DFT results

Calculations on a surface Mo atom (bonded to 2 O and 10 Mo, and to O of the adsorbate; 1.1 Å below the adsorbate-free surface's top heavy atom) beside intact adsorbed benzaldehyde on Mo(110), with half a layer of O in threefold hollows (2×1) (coverage 0.89 per nm²) with r2SCAN+rVV10 yield a shortest Mo–O bond length of 2.05 angstrom, a maximum bond distance r<sub>max</sub>(Mo–O) of 2.08 angstrom, a lower end of the Mo–Mo bond-length range of 2.61 angstrom, a length of the longest molybdenum–molybdenum bond of 3.20 angstrom and a d(Mo–O_ads) of 2.18 angstrom.